{"compound": "AsSb₃", "space_group": "#8", "method": "rVV10", "lattice parameter a [angstrom]": 12.15, "cell parameter along the b axis [angstrom]": 4.229, "c lattice constant [angstrom]": 4.857, "theoretical density [g/cm³]": 5.862, "mean distance to the closest neighbouring atom [angstrom]": 2.780, "conventional unit cell angle β [°]": 92.34}
{"compound": "GeSi₂O₆", "space_group": "#21", "method": "HSE06@PBE", "theoretical VBM–CBM gap [eV]": 6.36}
{"compound": "TaWCN", "space_group": "#25", "method": "MS2", "average volume per atom [Å³/atom]": 10.5}
{"compound": "NbW", "space_group": "#65", "system": "at 12 GPa", "method": "DFT-PBEsol", "DOS near EF (about ±0.2 eV) [states/eV per atom]": 0.563}